First-principles data

## hexagonal CdHOBr in P6$_3$mc, (0001) biaxial strain, ε = +4.5%
PBEsol results
energy relative to the unstrained structure: 17.45 meV/atom
avg. in-plane stress (+ = tension): 3.678 GPa

## tetragonal HfZrGe$_2$Sb$_2$ in P4mm
HSE06 results
density of electronic states g(E) within roughly 0.2 eV on either side of the Fermi level: 0.283 states/eV per atom

## chalcopyrite magnesium germanium diarsenide
LDA results
cell volume per atom: 24.0 Å³/atom

## tetragonal Ga$_4$Co$_3$Mn in P4/mmm
HSE06 results
remark: doubtful
cell volume per atom: 13.1 Å³/atom

## monoclinic Al$_6$InP$_4$Sb$_3$ in Cm
vdW-DF-C09 results
remark: doubtful: it includes the strain energy of another functional's geometry
E$_f$: -0.31 eV atom⁻¹

## Mg2HfZr3In6 in I4mm, at 1.5 GPa
r2SCAN results
softest optical mode frequency at q = 0 (negative if unstable): 51.15 1/cm

## zinc metagermanate ilmenite
HSE06 results
lattice parameter a: 4.962 angstrom
c-axis lattice parameter: 13.90 angstrom
ρ$_{calc}$: 6.251 g/cm^3
average distance from each atom to its closest neighbor: 1.894 angstrom
experiment: a = 4.957, c = 13.86 Å (ilmenite type, high-pressure phase)

## tetragonal AgYO in P4/nmm, in the unit cell of LaAgO
HSE06 results
remark: without LO-TO splitting
top zone-centre optical mode: 462 1/cm

## monoclinic Zn$_5$S$_2$SeTe$_2$ in Cm, (001) biaxial strain, ε = -2%
HSE06 results
cell volume per atom: 23.4 Å³/atom

## tetragonal Sn$_2$AlMgBa in I-4m2, +2.25% [001]/[100] shear strain
TPSS results
density of electronic states g(E) within roughly 0.2 eV on either side of the Fermi level: 0.396 states/eV per atom

## orthorhombic ZnCa$_2$Te$_2$S in Immm
BEEF-vdW results
E$_f$: -1.28 eV atom⁻¹

## tetragonal Co$_2$CaSi$_2$ in I4/mmm
LDA results
cell volume per atom: 14.2 Å³/atom

## monoclinic Ac$_4$N$_2$Te$_3$ in C2/m
PBEsol results
m$_e$*: 0.41 mₑ

## Hf3MoCN3 in Pm-3m
PBEsol results
C$_{44}$: 132.4 GPa
largest atomic spin magnetic moment: 0.555 Bohr magnetons
Poisson's ratio (Voigt–Reuss–Hill average): 0.258
longitudinal sound velocity v$_l$ (polycrystalline): 6.314 km/s
v$_t$ (polycrystal): 3.607 km/s
θ$_D$ from the mean sound velocity: 532.4 K

## monoclinic AuLaS$_2$O in P2$_1$
r2SCAN results
highest Γ-point phonon frequency of the simulation cell: 505.2 1/cm

## orthorhombic Sb$_3$GaN$_2$As$_2$ in Amm2
PBEsol results
remark: without LO-TO splitting
top zone-centre optical mode: 466 1/cm

## tetragonal Ni$_2$TiHfGe$_4$ in P4mm, under an applied pressure of 10 GPa
r²SCAN-L results
cell volume per atom: 14.3 Å³/atom

## trigonal CrTa$_5$ in P-3m1
MS-PBEl results
cell volume per atom: 16.7 Å³/atom

## tetragonal NbTiLa$_2$Ge$_2$ in P-4m2
LDA results
cell volume per atom: 21.8 Å³/atom

## Sr2MgCrO6 in I4/m
PET-MAD-S 1.6 (machine-learned potential) results
remark: doubtful
softest optical mode frequency at q = 0 (negative if unstable): 87.75 1/cm

## monoclinic ScLu$_2$S$_4$ in Cm
r2SCAN results
cell volume per atom: 21.7 Å³/atom

## CsCl-type InPd, (111) biaxial strain, ε = +1%
PET-MAD-S 1.6 (machine-learned potential) results
softest optical mode frequency at q = 0 (negative if unstable): 122.6 1/cm

## TiTaMoAl in F-43m
PBEsol+DMFT results
largest screened d-shell local moment in the paramagnetic phase: 0.061 Bohr magnetons
maximum short-time (τ = 0) d-shell moment: 1.634 Bohr magnetons
quasi-particle mass in units of the bare band mass: 1.065

## cubic PbIr$_2$Sc in Fm-3m
HSE06 results
E$_f$: -0.45 eV atom⁻¹